Crystal; Symmetry; Theory; Remark; Energy of formation [eV/atom]
monoclinic Sc2In3AlN6; Pm; DFT-r2SCAN; -; -0.86
orthorhombic NbRhCoAg; Pmmm; rev-vdW-DF2; doubtful: it includes the strain energy of another functional's geometry; -0.02
trigonal ScGa3Al2As6; P3m1; PET-MAD-S 1.6+D3(BJ) (machine-learned potential); -; -0.56
VNi5Co4; P4/mmm; DFT-PBEsol; -; 0.08
hexagonal TaWCo6; P-6m2; SevenNet-l3i5 (machine-learned potential); -; -0.23
PbSi4CGe4; Imm2; DFT-PBE; -; 0.32
trigonal GeTaCSn; P3m1; DFT (LDA); doubtful: it includes the strain energy of another functional's geometry; 0.68
orthorhombic GeSi2S6; C222; AM05; doubtful: it includes the strain energy of another functional's geometry; -0.28
trigonal Cd4Hg2STe5; P3m1; MACE-MPA-0 (machine-learned potential); -; -0.37
ZrMoN2; P4/mmm; WC; doubtful: it includes the strain energy of another functional's geometry; -1.08
antiperovskite ErRh3C; -; DFT-r2SCAN; doubtful; -0.60
trigonal Cs4IrPtF12; P-3m1; DFT-PBE; -; -2.19